Simulation summary

formula	symmetry	system	theory	result
cobalt palladium nickel silicide CoPdNiSi6	Imm2	uniaxially strained by +1.6% along [010], zero transverse strain	MACE-MPA-0 (machine-learned potential)	strain energy per atom 2.320 meV per atom; uniaxial normal stress (compression negative) 3.225 GPa
magnesium oxide MgO	-	(111)-plane biaxial strain: +3%	DFT-LDA	strain energy per atom 19.71 meV per atom; average in-plane stress (σxx + σyy)/2 (tensile > 0) 11.14 GPa